DFT results

| formula | space group | functional | V/N [A^3/atom] |
|---|---|---|---|
| cubic CuAt | F-43m | r2SCAN+rVV10 | 29.7 |
| orthorhombic Mo5B5Sb | Cmmm | DFT (r2SCAN) | 12.3 |
| rhombohedral Ti7Nb3MoB12C5 | R3m | DFT (r2SCAN) | 9.3 |
| monoclinic GdBi11Ge12Te36 | C2 | r2SCAN+rVV10 | 34.1 |
| orthorhombic Mg3Ag5 | Cmmm | DFT (r2SCAN) | 17.8 |
| Cu5Sn4Sb2 | P-3m1 | DFT (r2SCAN) | 19.8 |
| tetragonal Mg8Hg23BeS32 | P-42m | HSEsol | 23.9 |
| trigonal Dy2NF2 | P-3m1 | r2SCAN+rVV10 | 13.7 |